First-principles data

GGA-PBEsol predicts that trigonal Cd2SeTe (P3m1, No. 156) ((0001) in-plane biaxial strain of +1.6%) has a unit-cell edge length a of 4.504 angstrom, a unit-cell parameter c of 7.159 angstrom, a D_calc of 5.695 g/cm3, a mean NN distance of 2.689 angstrom, a min. Te–1NN distance of 2.781 angstrom and a distance from Te to its farthest first-shell neighbor of 2.812 angstrom.